First-principles data

Compound & Space group & Theory & Remark & SnGe7Se5Te3–SnGe7Se5S3 mixing energy (Pm endmembers as reference) [meV atom⁻¹] \\
\hline
SnGe7Se5Te2S & Pm & DFT-LDA & doubtful: it includes the strain energy of another functional's geometry & 6.976 \\